Computed values

Zr6AlN (R-3)
functional: HSE06
density of states within about 0.2 eV of the Fermi level: 0.651 states/eV per atom